formula  symmetry  case  functional  result
rhodochrosite (MnCO3)  R-3c, No. 167  (0001)-layered antiferromagnetic order  PBEsol+U  net spin moment 0.00 μ_B/atom
La2ZnO4  Cmce  -  DFT-PBE  cell volume per atom 14.4 Å³/atom